{"compound": "MgHf₂Rh₃", "space_group": "P4/mmm, tetragonal", "method": "r2SCAN meta-GGA", "elastic stiffness constant C11 [GPa]": 202, "elastic stiffness constant C12 [GPa]": 202, "elastic stiffness constant C13 [GPa]": 93.9, "elastic stiffness constant C33 [GPa]": 249, "elastic stiffness constant C44 [GPa]": 61.3, "elastic stiffness constant C66 [GPa]": 81.2}
{"compound": "ScVSn", "space_group": "P4/nmm", "method": "r2SCAN meta-GGA", "remark": "elastically unstable", "elastic stiffness constant C11 [GPa]": 72.1, "elastic stiffness constant C12 [GPa]": 104, "elastic stiffness constant C13 [GPa]": 59.0, "elastic stiffness constant C33 [GPa]": 167, "elastic stiffness constant C44 [GPa]": 46.0, "elastic stiffness constant C66 [GPa]": 90.0}
{"compound": "LaPd₂Au", "space_group": "Pmma, orthorhombic", "method": "r2SCAN meta-GGA", "mean La Bader volume [Å3]": 21.1, "mean Pd Bader volume [Å3]": 17.8, "mean Au Bader volume [Å3]": 25.6}
{"compound": "K2CdZn2Te4", "space_group": "C2/m", "method": "r2SCAN+rVV10", "effective electron mass in the b direction [mₑ]": 0.32, "effective mass m_n* for electrons 7° away from the c axis [mₑ]": 0.68, "m_e* at 7° from the (100) plane normal [mₑ]": 3.3}
{"compound": "La₇Sn₃N₂", "space_group": "Cmmm, orthorhombic", "method": "r2SCAN meta-GGA", "number of 5p electrons per tin atom in filled states": 2.9, "Sn 5p-band center vs. E_F (occupied states) [eV]": -1.81, "number of 2p electrons per nitrogen atom in filled states": 3.9, "N 2p-band center vs. E_F (occupied states) [eV]": -3.25}
{"compound": "La₂Rh₃ZnSb₄", "space_group": "P4̄m2, tetragonal", "method": "r2SCAN meta-GGA", "average La Bader charge [e]": 1.57, "average Rh Bader charge [e]": -0.91, "average Zn Bader charge [e]": 0.17, "average Sb Bader charge [e]": -0.15}
{"compound": "Sc2Cu", "space_group": "Pnma", "method": "r2SCAN meta-GGA", "remark": "metallic, and in good metals electrons carry most of the heat", "Pugh ratio (K/G)": 2.42, "longitudinal speed of sound [km/s]": 5.27, "transverse sound velocity [km/s]": 2.72, "average sound speed v_avg [km/s]": 3.04, "θ_Debye [K]": 336, "minimum lattice contribution to the thermal conductivity [W/(m·K)]": 0.82}
{"compound": "Zr₄IrAu", "space_group": "F4̄3m, cubic", "method": "r2SCAN meta-GGA", "density of states at the Fermi level with spin-orbit coupling [per eV per atom]": 0.75}
{"compound": "Rb3NaCe2S6", "space_group": "C2/m", "method": "r2SCAN+rVV10 shifted to the HSE06 gap", "calculated E_onset − E_g [eV]": 0.13, "energy at which direct absorption first reaches 10 per micrometre [eV]": 2.67, "direct optical absorption coefficient α at λ = 589 nm [per μm]": 0.00, "η_max of an ideal 0.5 μm thick solar cell (direct transitions only) [%]": 10.3}
{"compound": "VNiRhGa", "space_group": "F4̄3m, cubic", "method": "r2SCAN meta-GGA", "net magnetic moment μ [μB/atom]": 0.59}
{"compound": "CeYBr₃", "space_group": "C2/m, monoclinic", "method": "r2SCAN+rVV10", "electron effective mass along an axis tilted 13 degrees from [101] [mₑ]": 39, "effective electron mass in the b direction [mₑ]": 47}
{"compound": "FrDyTe₄", "space_group": "P4/nbm, tetragonal", "method": "r2SCAN+rVV10", "effective mass of holes in the a–b plane [mₑ]": 0.26}
{"compound": "NbV₂Fe₃", "space_group": "P4/mmm, tetragonal", "method": "r2SCAN meta-GGA", "shortest V–Fe bond length [Å]": 2.51, "shortest Nb–Fe bond length [Å]": 2.71}
{"compound": "Nb₁₅MoO₄₀F", "space_group": "C2, monoclinic", "method": "r2SCAN meta-GGA", "hydrostatic bulk modulus [GPa]": 166}
{"compound": "Na₇Al₂Sb₅", "space_group": "P2₁/m, monoclinic", "method": "r2SCAN+rVV10", "Pugh ratio (K/G)": 1.67, "longitudinal speed of sound [km/s]": 3.82, "transverse sound velocity [km/s]": 2.20, "average sound speed v_avg [km/s]": 2.45, "θ_Debye [K]": 244, "minimum lattice contribution to the thermal conductivity [W/(m·K)]": 0.51}
{"compound": "Y₂CoSi", "space_group": "P2₁/m, monoclinic", "method": "r2SCAN meta-GGA", "mean Y Bader volume [Å3]": 17.0, "mean Co Bader volume [Å3]": 24.0, "mean Si Bader volume [Å3]": 28.1}